DFT results

* MgTiCu2Ga2 [P-3m1], on the lattice of MgScCu2Ga2: DFT (r2SCAN) mean distance to the nearest neighbour 2.605 Å, mean distance from the Ti site to its 14 nearest neighbours 2.829 Å
* GeSi$_{2}$Sn [No. 156], -3% biaxial strain parallel to (10$\bar{1}$0), zero out-of-plane strain: DFT (r2SCAN) mean distance to the nearest neighbour 2.401 Å, shortest distance from Sn to its first shell of neighbours 2.518 Å, longest distance from Sn to its first shell of neighbours 2.538 Å
* AlBiLiO$_{6}$Sc [No. 146], +3% strain along the [1$\bar{1}$00] axis, no transverse cell relaxation: DFT (r2SCAN) mean distance to the nearest neighbour 1.983 Å, shortest distance from Al to its first shell of neighbours 1.911 Å, longest distance from Al to its first shell of neighbours 1.984 Å
* HfN$_{2}$Zn [No. 122], +2.4% biaxial strain parallel to (001), zero out-of-plane strain: DFT (r2SCAN) mean distance to the nearest neighbour 2.081 Å, shortest distance from Hf to its first shell of neighbours 2.069 Å, longest distance from Hf to its first shell of neighbours 2.069 Å
* RhCu2Ga [P4/mmm], +3% uniaxial strain along [110], other dimensions held: DFT (r2SCAN) mean distance to the nearest neighbour 2.544 Å, shortest distance from Cu to its first shell of neighbours 2.544 Å, longest distance from Cu to its first shell of neighbours 2.675 Å
* Au$_{2}$C$_{2}$N$_{2}$OS [No. 6], +3% biaxial strain parallel to (001), zero out-of-plane strain: HSE06+D3 mean distance to the nearest neighbour 1.448 Å, shortest distance from S to its first shell of neighbours 1.555 Å, longest distance from S to its first shell of neighbours 1.555 Å
* Sc2InAlN4 [P4mm], +2.25% biaxial strain in the (001) plane, other dimensions held: hybrid DFT (HSE06) mean distance to the nearest neighbour 2.127 Å, shortest distance from In to its first shell of neighbours 2.175 Å, longest distance from In to its first shell of neighbours 2.314 Å
* Ga2CO [P-4m2], on the lattice of Al2CO: DFT (r2SCAN) mean distance to the nearest neighbour 1.916 Å, mean distance from the Ga site to its 4 nearest neighbours 1.936 Å